* InGe2SbS5, sheet: PBEsol (remark: doubtful) electron affinity χ 4.8 eV
* vanadyl molybdate (VMoO<sub>5</sub>), freestanding sheet, ε<sub>yy</sub> = +2%, other strain components zero, y in-plane and ⊥ shortest lattice vector: r²SCAN electron affinity χ 5.6 eV
* germanium(II) selenide (GeSe), freestanding sheet: RPBE (remark: doubtful: it relaxed to a cell whose proportions differ from the given one's by over 8%) electron affinity χ 3.2 eV
* ZrSnS<sub>2</sub>Se<sub>2</sub>, freestanding sheet, uniaxial Δa/a<sub>0</sub> = +1%, with a the shortest lattice vector: optB88-vdW electron affinity χ 6.0 eV
* HfO2, sheet, on the lattice of PtO2: PBE electron affinity χ 3.3 eV
* MoSeTe, freestanding sheet: PBE (remark: doubtful) electron affinity χ 3.5 eV
* SnGaSbSe<sub>4</sub>, freestanding sheet: WC (remark: doubtful) electron affinity χ 4.7 eV
* W<sub>2</sub>MoS<sub>6</sub>, freestanding sheet, ε<sub>xx</sub> = +4.8%, other strain components zero, x ∥ shortest lattice vector: PBE+rVV10L electron affinity χ 4.3 eV
* In<sub>2</sub>SbI, freestanding sheet: r²SCAN (remark: doubtful) electron affinity χ 2.6 eV
* SnSb<sub>2</sub>Te<sub>4</sub>, freestanding sheet, +1.5% in-plane biaxial strain: r²SCAN electron affinity χ 4.4 eV
* ordered Mg<sub>0.5</sub>Cd<sub>0.5</sub>Cl<sub>2</sub>, freestanding sheet: PBE electron affinity χ 3.6 eV
* ordered Sb<sub>2</sub>Se<sub>1.5</sub>Te<sub>1.5</sub>, freestanding sheet, +1.5% in-plane biaxial strain: LAK (remark: doubtful) electron affinity χ 4.2 eV
* InSbTe<sub>3</sub>, freestanding sheet: PBEsol (remark: doubtful) electron affinity χ 4.6 eV
* GeCrTe3, sheet, +3.2% biaxial strain in its plane: HSE06 electron affinity χ 4.4 eV
* zirconium disulphide (ZrS<sub>2</sub>), freestanding sheet: PBEsol electron affinity χ 5.3 eV
* H<sub>2</sub>ZnO<sub>2</sub>, freestanding sheet, +0.5% in-plane biaxial strain: PBE electron affinity χ 1.6 eV
* indium(II) sulfide (InS), freestanding sheet, fixed InSe cell: PW91+SOC electron affinity χ 3.8 eV
* CdI2, sheet, -0.8% biaxial strain in its plane: MS2 electron affinity χ 3.7 eV
* SnBi<sub>2</sub>Se<sub>4</sub>, freestanding sheet: rev-vdW-DF2 (remark: doubtful) electron affinity χ 5.1 eV
* Sn<sub>3</sub>MgO<sub>4</sub>, freestanding sheet: HSE06 (remark: doubtful) electron affinity χ 1.8 eV
* WMoTe4, sheet: LDA electron affinity χ 3.9 eV
* Sb2Te3, sheet: LDA electron affinity χ 4.4 eV
* ordered W<sub>0.5</sub>Mo<sub>0.5</sub>Se<sub>2</sub>, freestanding sheet, fixed WMoS<sub>4</sub> cell: LDA electron affinity χ 4.0 eV
* BiSb<sub>3</sub>Se<sub>3</sub>Te<sub>3</sub>, freestanding sheet, -1.2% in-plane biaxial strain: HSE06@PBE (remark: doubtful) electron affinity χ 3.8 eV